compound, case, method, remark, 0 K thermochemical threshold energy [eV]
gas-phase dissociative electron attachment e⁻ + Ta(NtBu)(OH)2 → Ta(OH)2 + NtBu⁻, -, ωB97M-V//ωB97X-D3(BJ), not checked against measurements; a ground state's spin is unsure, 5.28
the gas-phase dissociative electron attachment e⁻ + CClI2 → CClI⁻ + I, -, r2SCAN-D4//ωB97X-D3(BJ), not checked against measurements, -0.22
gas-phase electron-impact dissociative ionization e + GaCl(OH)2 → Ga(OH)2⁺ + Cl + 2e, -, ωB97M-V//ωB97X-D3(BJ), not checked against measurements, 12.03
gas-phase dissociative ionization e⁻ + SiMeBr3 → SiMeBr2 + Br⁺ + 2 e⁻, -, ωB97M-V//ωB97X-D3(BJ), not checked against measurements, 15.67
gas-phase dissociative ionization e⁻ + Ta(vinyl)F4 → Ta(vinyl)F3⁺ + F + 2 e⁻, -, r2SCAN-D4//ωB97X-D3(BJ), not checked against measurements, 12.96
the gas-phase dissociative ionization e⁻ + Pt(CO)2(NCMe) → Pt(CO)2 + MeCN⁺ + 2 e⁻, NCMe: acetonitrile, PBE0-D3(BJ)//ωB97X-D3(BJ), not checked against measurements, 12.23
gas-phase electron-impact dissociative ionization e + GeH2(NH3) → GeH(NH3)⁺ + H + 2e, -, PBE0-D3(BJ)//ωB97X-D3(BJ), not checked against measurements, 9.26
gas-phase dissociative electron attachment e⁻ + Se(NMe2)(OH) → Se(NMe2)⁻ + OH, -, CCSD(T)//ωB97X-D3(BJ), not checked against measurements, 1.15
ionizing collision of an electron with a free BBrI2 molecule producing BBrI + I⁺ + 2e, -, ωB97M-V//ωB97X-D3(BJ), not checked against measurements, 13.68
gas-phase dissociative electron attachment e⁻ + WF5(OiPr) → WF4(OiPr)⁻ + F, -, PBE0-D3(BJ)//ωB97X-D3(BJ), not checked against measurements, 3.35
gas-phase electron-impact dissociative ionization e + HfOCl2 → HfOCl⁺ + Cl + 2e, -, PBE0-D3(BJ)//ωB97X-D3(BJ), not checked against measurements, 12.58
dissociative attachment process e + S2F2 → F + SSF⁻ in the gas phase, parent molecule: disulfur difluoride, PBE0-D3(BJ)//ωB97X-D3(BJ), not checked against measurements, 1.23
ionizing collision of an electron with a free BF2I molecule producing BF2 + I⁺ + 2e, -, PBE0-D3(BJ)//ωB97X-D3(BJ), not checked against measurements, 13.87
"electron-induced cleavage of a free Fe(C2H4)(CO)4 molecule into neutral Fe(C2H4)(CO)3, the CO⁺ fragment ion and 2 outgoing electrons", -, ωB97M-V//ωB97X-D3(BJ), not checked against measurements; the double hybrid and the other functionals disagree; a ground state's spin is unsure, 15.47
gas-phase electron-impact dissociative ionization e + BCl2(OH2) → BCl(OH2)⁺ + Cl + 2e, -, CCSD(T)//ωB97X-D3(BJ), not checked against measurements, 11.00
gas-phase electron-impact dissociative ionization e + C2H5F → CH3CHF⁺ + H + 2e, parent molecule: fluoroethane, B2GP-PLYP-D3(BJ)//ωB97X-D3(BJ), this method's mean absolute error is over its lab check's limit, 11.97
gas-phase dissociative electron attachment e⁻ + Fe(CO)3(NCMe) → Fe(CO)3⁻ + MeCN, NCMe: acetonitrile, r2SCAN-D4//ωB97X-D3(BJ), not checked against measurements; a ground state's spin is unsure, -0.51
the gas-phase dissociative ionization e⁻ + AlMe3(NMe3) → AlMe3⁺ + NMe3 + 2 e⁻, -, ωB97M-V//ωB97X-D3(BJ), not checked against measurements, 10.07
gas-phase dissociative ionization e⁻ + Si(NMe2)(OEt) → Si(NMe2)⁺ + OEt + 2 e⁻, -, B2GP-PLYP-D3(BJ)//ωB97X-D3(BJ), not checked against measurements; a structure keeps a stray imaginary mode, 10.91
gas-phase ion-pair formation e⁻ + SbH2(iPr) → SbH(iPr)⁺ (rearranged) + H⁻ + e⁻, -, PBE0-D3(BJ)//ωB97X-D3(BJ), not checked against measurements, 9.70
the gas-phase ion-pair formation e⁻ + GeH2(C2H4) → GeH(C2H4)⁺ + H⁻ + e⁻, -, B2GP-PLYP-D3(BJ)//ωB97X-D3(BJ), not checked against measurements, 9.16
gas-phase electron-impact dissociative ionization e + WOCl3 → WOCl2⁺ + Cl + 2e, -, PBE0-D3(BJ)//ωB97X-D3(BJ), not checked against measurements, 12.49
reaction C5F12(g) + e⁻ → CF3CF2CF2CF2CF2(g) + F⁻(g), parent molecule: perfluoropentane, ωB97M-V//ωB97X-D3(BJ), not checked against measurements, 1.98
gas-phase ion-pair formation e⁻ + Sc(OMe) → Sc⁺ + OCH3⁻ + e⁻, -, CCSD(T)//ωB97X-D3(BJ), not checked against measurements; spin-contaminated, 9.78
formation of the NH2⁺/RhCl2⁻ ion pair in electron collisions with free RhCl2(NH2) molecules, -, ωB97M-V//ωB97X-D3(BJ), "not checked against measurements; unsure, as CCSD(T) disagrees; a ground state's spin is unsure", 9.68
ionizing collision of an electron with a free Al(O)H molecule producing AlH + O⁺ + 2e, -, r2SCAN-D4//ωB97X-D3(BJ), not checked against measurements, 19.11
dissociative attachment process e + IrBr(CO)3 → Br + Ir(CO)3⁻ in the gas phase, -, CCSD(T)//ωB97X-D3(BJ), not checked against measurements, 0.93
the gas-phase ion-pair formation e⁻ + iPr-amd → (CH3)2CHNC(CH3)NC(CH3)2⁺ + H⁻ + e⁻, "parent molecule: the neutral radical of the N,N'-diisopropylacetamidinato ligand", r2SCAN-D4//ωB97X-D3(BJ), not checked against measurements, 8.23
electron-attachment-induced dissociation of gaseous AuO into O⁻ and a neutral gold atom, -, r2SCAN-D4//ωB97X-D3(BJ), "not checked against measurements; includes a large, rough spin-orbit shift", 1.17
capture of a free electron by vapor-phase ReO(NH2) with dissociation to ReO⁻ + NH2, -, CCSD(T)//ωB97X-D3(BJ), not checked against measurements; some of this molecule's thresholds have a large triples correction, 2.56
the gas-phase dissociative ionization e⁻ + SbHF → SbH + F⁺ + 2 e⁻, -, ωB97M-V//ωB97X-D3(BJ), not checked against measurements, 21.64
the gas-phase dissociative electron attachment e⁻ + ZrCl3(OiPr) → ZrCl3 + OiPr⁻, -, PBE0-D3(BJ)//ωB97X-D3(BJ), not checked against measurements, 3.33